CuCl2(001), reaction Cu(CH3CN)2* + 2 Cl* → Cu vacancy + CuCl2(CH3CN)2(g) at a top Cu atom (originally bonded to 4 Cl), 1.67 nm² cell by r2SCAN+rVV10 (remark: not checked against measurements; a lower magnetic state may exist; a state may be metastable) → energy change on desorption of the etch product 2.57 eV
(Sn_Ga + H) near the a-SiO2/a-InGaZnO4 interface (model 2), 6.3 Å into the a-InGaZnO4 from interface 1 by HISS (remark: one site in one model; shallow levels aren't counted) → Fermi-level-independent charge state in the band gap of amorphous InGaZnO4 2 e
Ru(0001)-p(2×2)-O (θ = 1/4, hcp sites), surface Ru atom (bonded to 9 Ru, and to O of the adsorbate; 1.1 Å below the adsorbate-free surface's top heavy atom) beside intact adsorbed MoOCl4, 0.99 nm⁻² coverage by RPBE ΔSCF on r2SCAN+rVV10 geometries (remark: its lab check passed, but had no case like this; at best metastable, as a reacted form is lower) → Ru 3d5/2 core-level binding energy (CLBE, Fermi-level reference, aligned to one measured peak) 279.69 eV, Ru 3d5/2 core-level shift with respect to the substrate line -0.30 eV
solid Al(PEt3)Cl3, molecular crystal, space group P21/c, 4 formula units per primitive cell, hypothetical packing copied from the Ga analogue by r2SCAN+rVV10//rev-vdW-DF2 (remark: the same calculation in rev-vdW-DF2 missed its lab check on differences between like compounds) → static sublimation energy without vibrational contributions 112.5 kJ/mol, Δ_subH at 298 K (approximated by static Δ_subE − 2RT) 107.6 kJ/mol
In4AsP3 [P-43m], B at the P position, alloy with an ordered atomic arrangement by DFT-HSE06 → highest stable charge state 0.00 e, lowest stable defect charge state -2 e
bare TiN(100) versus amorphous SiO2 with 4.1 OH per nm², initial uptake of tricarbonyl(trimethylenemethane)ruthenium after the inhibitor 3-hexyne (100 Pa; a layer with a one-molecule gap in each cell wherever it stays), precursor pressure of 10 Pa by transition-state theory on rev-vdW-DF2//r2SCAN+rVV10 (no better than guessing on published processes) (remark: this method missed its lab check on sticking probabilities; first steps on ideal surfaces, not a film's selectivity; one patch of a glass that a learned potential made; the limits are for a further step that takes 1 s or no time; the reference surface relaxed to a lower form; the slab has a lower form; this approach missed its lab check on selectivity) → lower-bound log₁₀ uptake-rate ratio, TiN(100)/SiO2, at 150 °C 2.6, lower-bound log₁₀ uptake-rate ratio, TiN(100)/SiO2, at 250 °C -0.4, upper bound on log10(r_TiN(100)/r_SiO2) at 150 °C 7.3, upper bound on log10(r_TiN(100)/r_SiO2) at 250 °C 7.9
N at the coincidence interface of Mo(110) with Ti-terminated TiN(111), one solute atom per 0.98 nm², matched at 14:13 surface cells, rotated by 0.8°, TiN strained by 0.2% and -2.7% by RPBE (remark: the same calculation in r2SCAN missed its lab check; an idealized interface, with no sites tried inside the TiN) → Δ(2γ_int) per solute atom in the Rice-Wang model, solute on the Mo fracture surface (negative = embrittling) 0.11 eV
an isolated pair of neutral F and Ar atoms, lowest electronic state found, relative to the separate atoms by scalar-relativistic r2SCAN (remark: not checked against measurements) → pair interaction energy at an interatomic distance of 0.1 Å 11919.7 eV, pair interaction energy at an interatomic distance of 0.125 Å 8367.7 eV, pair interaction energy at an interatomic distance of 0.15 Å 6172.0 eV, pair interaction energy at an interatomic distance of 0.2 Å 3641.2 eV, pair interaction energy at an interatomic distance of 0.25 Å 2290.9 eV, pair interaction energy at an interatomic distance of 0.3 Å 1521.0 eV
gas-phase reaction e + NFBr2 → NFBr + Br⁺ + 2e by CCSD(T)//ωB97X-D3(BJ) (remark: not checked against measurements) → thermodynamic threshold (T = 0 K) 12.83 eV
the reaction CNH2* → CNH* + H* on Hf/N-terminated HfN(100) by harmonic transition-state theory on rev-vdW-DF2 (remark: this method missed its lab check on barriers; the program warned about an electronic state) → 200 °C forward rate constant, log10(k/s⁻¹) 6.8, 300 °C forward rate constant, log10(k/s⁻¹) 7.9, 400 °C forward rate constant, log10(k/s⁻¹) 8.7, 300 °C reverse rate constant per site at unit coverages, log10(k/s⁻¹) -1.5
amorphous Ta2O5 with 4.7 OH per nm², reaction O-H* + Hf(NMe2)4 → O-Hf(NMe2)3* + HNMe2 (Hf(NMe2)4 = tetrakis(dimethylamido)hafnium) at a full inhibitor layer of acetic acid (bound by AcOH + OH* → C2H3O2* + H2O; 3.9 per nm²), less one molecule per cell,, 1.27 nm² cell by HSE06-D3(BJ)//r2SCAN+rVV10 (remark: not checked against measurements; one patch of a glass that a learned potential made; the separated products may be too high; the slab has a lower form) → overall reaction energy, separated reactants to separated products -1.81 eV
amorphous SiO2 with 4.1×10¹⁴ OH/cm², reaction OH* + Si(OH)(OtBu)3 → C12H27O4Si* + H2O (Si(OH)(OtBu)3 = tris(tert-butoxy)(hydroxy)silane), 1.45 nm² supercell by r2SCAN+rVV10 (remark: this method missed its lab check on barriers; one patch of a glass that a learned potential made; the slab has a lower form) → barrier height measured from the adsorbed state 1.49 eV, apparent barrier (transition state vs. separated reactants) -0.05 eV
InGaZnO4 [P2/m], N on O's site next to interstitial H, Ga and Zn ordered in rows, charge 0, on the O site with 2 Ga at 1.90 Å and 2 Zn at 1.99 to 2.34 Å by DFT-r2SCAN → QTAIM charge of a single O atom 3.2 Å away from the defect centre -1.31 e, QTAIM charge of a single O atom 3.3 Å away from the defect centre -1.31 e, O Bader charge averaged over 4 atoms located 3.4 Å from the center of the defect -1.30 e, QTAIM charge of a single In atom 4.3 Å away from the defect centre 1.94 e
elementary step MoF2* + H* → MoF* + HF* on β-Mo2N(001) with mixed Mo/N termination by RPBE//rev-vdW-DF2 (remark: this method puts whole depositions too far uphill) → reaction energy for separately adsorbed reactants and products 1.37 eV
bare Ge(100), with buckled dimers (p(2×2)), reaction PCl3 → PCl2* + Cl*, 1.28 nm² cell, gas at 10 Pa by transition-state theory on rev-vdW-DF2//r2SCAN+rVV10 (remark: this method missed its lab check on sticking probabilities; a lower path may exist) → Arrhenius activation energy referenced to the adsorbed state at 250 °C 0.18 eV, log10[k(250 °C)/s⁻¹] for the adsorbed precursor state reacting 11.3, log10 of the backward rate constant (s⁻¹) at 250 °C -0.9, log10 of the site-normalized forward reaction rate in s⁻¹ at 250 °C, treating the reaction as irreversible 4.1
amorphous multicomponent oxide with In, Ga and Zn cations in a mole ratio of 4:2:3, Zn atom (bonded to 4 O; 3.34 Å from the defect) at interstitial H (charge -1; as H on metal; nearest metals In at 1.9 Å, In at 2.1 Å, In at 3.0 Å, Zn at 3.3 Å and Ga at 3.6 Å) by DFT-r2SCAN (remark: not checked against measurements; a learned potential made the glass; usually not the lowest form at this charge; without the cell's charged background, about 0.2 eV higher per unit of positive charge; with the core hole its sign may differ) → initial-state Zn 1s binding energy relative to the average for zinc in the defect-free film 0.18 eV, ΔEB(Zn 1s, initial state) with respect to the same site in the defect-free cell -0.07 eV
MnP-type PtSi(010) / Ta-terminated rock-salt TaN(111) (7 atomic planes) / MnP-type PtSi(010) junction, stack listed bottom to top, 1:4:1 surface unit cells, maximum strain 2.9%, twist between close-packed rows of successive crystals 15° then 15° by DFT-r2SCAN (remark: this method missed its lab check; an idealized interface; a layer is distorted or partly rebuilt) → Wad (TaN/upper PtSi) 4.10 J m-2
β-phase Si3N4(0001) covered by 6.0 OH and 6.0 NH per nm², MoO2Cl2 adsorbed on a full inhibitor layer of bis(dimethylamino)dimethylsilane (bound by SiMe2(NMe2)2 + H* → SiC4H12N* + C2H7N; 2.0 per nm²), 1.50 nm² supercell by HSE06-D3(BJ)//r2SCAN+rVV10 (remark: not checked against measurements; the slab has a lower form) → molecular adsorption energy (negative if bound) -0.67 eV
the gas-phase dissociative ionization e⁻ + Mo(NtBu)H2 → MoH2 + NtBu⁺ (rearranged) + 2 e⁻ by r2SCAN-D4//ωB97X-D3(BJ) (remark: not checked against measurements) → thermodynamic threshold (T = 0 K) 10.21 eV
bare, unpassivated (-111) surface of the monoclinic polymorph of HfO2, F atom (bonded to Mo; F-Mo 1.84 Å) of intact adsorbed MoF6, 0.76 nm⁻² coverage by r2SCAN ΔSCF on r2SCAN+rVV10 geometries (remark: not checked against measurements; at best metastable, as a reacted form is lower) → initial-state contribution to the fluorine 1s chemical shift from fluorine bonded to molybdenum in MoF6 vapour -1.12 eV
interstitial molecular O2 in amorphous In-Ga-Zn-O with In:Ga:Zn of 2:1:3, charge -2, as a peroxide ion, with O bonded to Zn at 1.96 Å, Zn at 2.13 Å, Zn at 2.19 Å, and O bonded to Zn at 2.04 Å, Zn at 2.23 Å, In at 2.34 Å by DFT-r2SCAN (remark: a learned potential made the glass) → oxygen–oxygen bond length 1.483 Å, highest harmonic frequency from a partial Hessian of the defect atoms only 855 cm-1, mean atoms-in-molecules (AIM) charge of that oxygen -0.71 e
clean Mo(110) surface, reaction MoCl5 → MoCl4* + Cl* at a full inhibitor layer of pyrrole (bound by pyrrole → C4H4N* + ½ H2; 4.6 per nm²), less one molecule per cell,, surface cell area 1.54 nm², p = 10 Pa by transition-state theory on r2SCAN+rVV10 (remark: not checked against measurements; the inhibitors move aside, over an unknown barrier; with estimated vibrations) → log10 of the site-normalized forward reaction rate in s⁻¹ at 400 °C, treating the reaction as irreversible 4.1
clean 2×1-reconstructed Si(001) with two top layers of Ge, neutral In atom on Si's site, 2.36 nm² surface cell by rev-vdW-DF2//r2SCAN+rVV10 (remark: r2SCAN+rVV10 missed its lab check; includes a rearrangement of the surface) → ΔE(9→3) under a dimer row, negative when favorable -0.79 eV, energy change on moving the atom from the ninth to the fourth layer, beneath a dimer row -0.29 eV
Co [P63/mmc], in compression along [0001], other stresses relaxed by RPBE → compressive true stress σ_true at 0.8% compressive strain 2.67 GPa, compressive true stress σ_true at 2% compressive strain 7.02 GPa, compressive true stress σ_true at 4% compressive strain 14.7 GPa, compressive true stress σ_true at 6% compressive strain 23.0 GPa, compressive true stress σ_true at 8% compressive strain 31.1 GPa, compressive true stress σ_true at 10% compressive strain 38.1 GPa
wurtzite GaN with Ge on 12.5% of the cation sites and compensating vacancies on 4.17% of the cation sites, stress-free, one quasi-random Ga40Ge6N48 cell by DFT-r2SCAN (remark: not checked against measurements) → √(C33^D/ρ) 7.91 km s⁻¹
gaseous Ta(OH), name: hydroxotantalum by PBE0-D3(BJ)//ωB97X-D3(BJ) (remark: not checked against measurements) → vertical ionization potential 6.71 eV, vertical EA 0.44 eV, electron affinity (adiabatic) 0.59 eV, anion vertical detachment energy 0.59 eV
Ge-Ge bond oxidation by aqueous H2O2 in wet etching of germanium (modeled as a GeH2F-GeH3 cluster), 3 extra explicit H2O, [etchant] = 1 M, multistep oxidation pathway by PBE0-D3(BJ)/SMD//B3LYP-D4 (remark: this method missed its lab check; in ωB97M-V/SMD it lies below a neighboring minimum, so is no barrier from that side) → G(TS1) − ΣG(isolated reactants) at 25 °C (Ge–O bond formation and 2 H transfers) 63.5 kJ/mol
gas-phase electron-impact dissociative ionization e + SnFI3 → SnI3⁺ + F + 2e by ωB97M-V//ωB97X-D3(BJ) (remark: not checked against measurements) → thermodynamic threshold (T = 0 K) 12.21 eV
amorphous multicomponent oxide with In, Ga and Zn cations in a mole ratio of 2:1:2, In atom (bonded to 5 O; 2.79 Å from the defect) at an O vacancy (charge +2; the missing O was bonded to 2 In and 2 Zn; nearest metals In at 2.4 Å, Zn at 2.7 Å, In at 2.8 Å, Zn at 3.2 Å and In at 3.6 Å) by HSE06 on r2SCAN geometries (remark: such values missed their lab check, which had only other elements; a learned potential made the glass; includes a lasting rearrangement of the glass) → ¹¹⁵In NMR quadrupolar coupling parameter C_Q 281 MHz
the reaction CH3N(CH2)CH3* → CH3N(CH)CH3* + H* on Ir(111) by optB88-vdW//rev-vdW-DF2 (remark: the same calculation in rev-vdW-DF2 missed its lab check) → transition-state energy relative to the adsorbed reactant 0.54 eV
bare TiN(100), C atom (in C9H24HfN3; bonded to 3 H and N; one of 3 alike) of the adsorbed product of the step Hf(NEtMe)4 → Hf(NEtMe)3* + NEtMe*, coverage 0.86 per nm² by r2SCAN+rVV10 (remark: the product may have lower forms) → minimum bond distance r_min(C–H) 1.09 Å, largest bond length d(C–H) 1.10 Å, C–N bond length 1.47 Å, height h above the top non-H atom of the adsorbate-free slab 2.8 Å
loss of H⁻ from O2CH on gas-phase electron attachment to leave neutral CO2, parent molecule: the neutral radical of the formato ligand by B2GP-PLYP-D3(BJ)//ωB97X-D3(BJ) (remark: not checked against measurements) → thermodynamic threshold (T = 0 K) -1.28 eV